DFT results

Ga₆NP₃As₂ [Pm, No. 6]
functional: DFT-r2SCAN
computed band gap Eg: 0.00 eV

CaCuAs(110) [I4₁md, No. 109], slab thickness = 5.8 Å
functional: HSEsol+SOC
computed band gap Eg: 1.03 eV

Mg2Cd2S3Se [Cm], (010) surface, 4.1 Å film
functional: DFT-PBEsol
computed band gap Eg: 2.76 eV

Al₄AsSb₃ [P3m1, No. 156]
functional: DFT-HSE06
computed band gap Eg: 0.94 eV

Pb₅S₂SeTe₂ [Imm2, No. 44]
functional: DFT-PBEsol
computed band gap Eg: 0.20 eV

Li₂TeCl₆ [P3̄1m, No. 162]
functional: HSE06+D3
computed band gap Eg: 3.58 eV

HfZr₂Cu(110) [P4/mmm, No. 123], slab thickness = 6.7 Å
functional: HISS
computed band gap Eg: 0.00 eV

LuBiO₃ [Pnma, No. 62]
functional: HISS+SOC
computed band gap Eg: 4.07 eV

Si₂CSn [Ama2, No. 40]
functional: sX-LDA
computed band gap Eg: 0.00 eV

CoPtSe₄ [P2/m, No. 10], sheet, 2-layer
functional: DFT-PBEsol
computed band gap Eg: 0.00 eV

AuSn(100) [Pnma, No. 62], slab thickness = 4.3 Å
functional: DFT-PBEsol
computed band gap Eg: 0.00 eV
experimental value: bulk AuSn (B8_1, P63/mmc): band gap 0 eV (a metal, no gap)

BaRhIrSn2 [P4/nmm], (100) surface, 9.2 Å film
functional: DFT-HSE06
computed band gap Eg: 0.00 eV

Hf₂PbC MAX phase
functional: HSE12s
computed band gap Eg: 0.00 eV

Zr₄N₅(100) [I4/m, No. 87], slab thickness = 10.8 Å
functional: MS0
computed band gap Eg: 0.00 eV

MgNi₂In₄ [R3̄m, No. 166]
functional: DFT-PBEsol
computed band gap Eg: 0.00 eV

Ga₂GeSe(110) [I4̄2d, No. 122], slab thickness = 10.1 Å
functional: HISS
computed band gap Eg: 1.48 eV

TaTi4Tl3 [Cmmm]
functional: DFT-r2SCAN
computed band gap Eg: 0.00 eV

V2CGe [R3m], (11-20) surface, 8.8 Å film
functional: DFT-HSE06
computed band gap Eg: 0.00 eV
experimental value: bulk V2CGe (MAX phase, P63/mmc): band gap 0 eV (a metal, no gap)

SrAu₂Ag₂ [I4/mmm, No. 139]
functional: optB88-vdW
computed band gap Eg: 0.00 eV

Mg2CdZnSe4 [I-42m], (100) surface, 14.8 Å film
functional: TM
computed band gap Eg: 0.86 eV

CaPd2InGa, (100) film, about 9 Å thick (on the ordered crystal's own axes), with Al for the outermost Ga
functional: DFT-HSE06
computed band gap Eg: 0.00 eV

MgCd4Se5 [I-4], (100) surface, 4.8 Å film
functional: DFT (LDA)
computed band gap Eg: 1.47 eV

BaAl2S4 [P4/nbm], (100) surface, 15.3 Å film
functional: rev-vdW-DF2
computed band gap Eg: 3.22 eV
experimental value: bulk BaAl2S4 (cubic, Pa-3): band gap 4.1 eV

HfCrP [Pnma, No. 62]
functional: rMS-RPBEl
computed band gap Eg: 0.00 eV